{"formula": "TaNbN2", "sg": "Pmm2, no. 25", "case": "sheared by +1.5% between the [100] and [001] axes", "xc": "DFT-PBEsol", "average DOS within approximately ±0.2 eV of the Fermi level [states/eV per atom]": 0.068, "strain energy E_s [meV per atom]": 1.844, "shear stress σ_s [GPa]": 3.704}
{"formula": "SnSiO4", "sg": "P-42_1m, no. 113", "xc": "r²SCAN+D3(BJ)-ATM", "single-crystal elastic constant C33 [GPa]": 599.6, "single-crystal elastic constant C44 [GPa]": 139.0}
{"formula": "stishovite (SiO2)", "sg": "P42/mnm", "case": "-2.4% uniaxial strain along [110]", "xc": "MACE-MPA-0 (machine-learned potential)", "strain energy E_s [meV per atom]": 8.071, "uniaxial stress (tension positive) [GPa]": -13.61}
{"formula": "NaGe5", "sg": "P-42_1m, no. 113", "case": "+2% [110] uniaxial strain", "xc": "MACE-MPA-0 (machine-learned potential)", "mean atomic volume [Å^3/atom]": 22}
{"formula": "ScCu2GaO4", "sg": "P312, no. 149", "xc": "hybrid DFT (HSE06)", "calculated lowest direct band-gap energy E_dir [eV]": 3.080}
{"formula": "HfSe3", "case": "2D sheet", "xc": "DFT-PBEsol", "average nearest-neighbour interatomic distance [Å]": 2.543, "thickness d from the bottommost to the topmost atom [Å]": 6.079, "lattice parameter a [Å]": 3.693, "b lattice parameter [Å]": 5.359, "⟨d⟩ from the Se site to its 4 NNs [Å]": 2.720}
{"formula": "Sn2CdO3", "sg": "P4/nmm, no. 129", "case": "in the unit cell of Sn2ZnO3", "xc": "rev-vdW-DF2", "average DOS within approximately ±0.4 eV of the Fermi level [states/eV per atom]": 0.207}
{"formula": "Sn2GeSi3N8", "sg": "C2, no. 5", "case": "ε_biax = +1.6% in the (001) plane", "xc": "PET-OMat-S (machine-learned potential)", "mean atomic volume [Å^3/atom]": 12}
{"formula": "Li4NH", "sg": "I4_1/a, no. 88", "case": "ε_biax = -1% in the (100) plane", "xc": "revPBE+D3(BJ)", "calculated band gap E_g [eV]": 2.2}
{"formula": "delafossite EuCuO2", "xc": "DFT-PBE", "calculated band gap E_g [eV]": 0.0}
{"formula": "Al2Pb", "sg": "Fm-3m, no. 225", "xc": "DFT (LDA)", "heat of formation [eV/atom]": 0.5}
{"formula": "Co4B3", "sg": "C2/c, no. 15", "xc": "DFT-PBE", "heat of formation [eV/atom]": -0.3}